DFT results

The (110) surface of Zr2VN2 (C2/m) (12.3 Å film) was studied in HSE06 (remark: doubtful: it includes the strain energy of another functional's geometry), where its surface energy equals 2.73 J/m².
The (110) surface of Fe-Rh-In compound FeRh₂In (Fm-3m, No. 225) (6.5 Å film) was studied in vdW-DF-cx (remark: doubtful: it includes the strain energy of another functional's geometry), where its surface energy equals 1.95 J/m².